Formula  Case  Functional  Remark  Result
clean h-La2O3(0001) surface  Mo atom (bonded to 6 C) of intact adsorbed Mo(CO)6, coverage 0.83 per nm²  r2SCAN ΔSCF on r2SCAN+rVV10 geometries  its lab check passed, but had no case like this; its calibration, in a metal, may not carry over; a bond of the surface opens; a little less sure, as it converged slowly; less sure for a transition metal in a compound  binding energy Eb of the molybdenum 3d5/2 level with respect to the vacuum level of the surface without adsorbates (calibrated to one measured line) 232.66 eV
adsorbate-free Mo (110) facet  surface Mo atom (bonded to 10 Mo, and to 2 F of the adsorbate; level with the adsorbate-free surface's top heavy atom; one of 2 alike) beside reacted SF4 (split into S (on Mo) and 4 × F (on Mo)), coverage 0.89 per nm²  PBEsol ΔSCF on r2SCAN+rVV10 geometries  its lab check passed, but had no case like this; other products may be lower  Mo 3d5/2 binding energy (referenced to the Fermi level, calibrated to one measured line) 227.91 eV; Mo 3d5/2 BE shift from the substrate signal 0.02 eV
bare (010) β-Ga2O3  Mo atom (bonded to 2 O and 2 Cl, and to 2 O of the surface) of intact adsorbed MoO2Cl2, coverage 0.73 per nm²  HSE06 ΔSCF on r2SCAN+rVV10 geometries  its lab check passed, but had no case like this; the surface is metastable, as it has a lower form; its calibration, in a metal, may not carry over; at best metastable, as a reacted form is lower; less sure, as electrons probably drifted into a level that the hole pulls down; functionals disagree widely; less sure for a transition metal in a compound  binding energy Eb of the molybdenum 3d5/2 level with respect to the vacuum level of the surface without adsorbates (calibrated to one measured line) 239.20 eV
Mo(110)/a-SiO2/Mo(110) stack with 1.8 extra O atoms per nm²  Mo atom (bonded to 1 N at 2.14 Å, 8 Mo at 2.58 to 3.19 Å and 1 Si at 2.58 Å; bonded to the added N; in the electrode's outer plane) at N on O's site (1.5 Å outside the electrode's outer plane) in a stack  LAK ΔSCF on r2SCAN geometries  atoms' shifts narrowly missed their lab check; one small model of the interface; the stack has a lower, rebuilt form  Mo 3d5/2 BE (vs. EF, calibrated to one measured line) 227.89 eV; Mo 3d XPS peak shift on the binding-energy scale, measured from the mean position inside the defect-free electrode -0.23 eV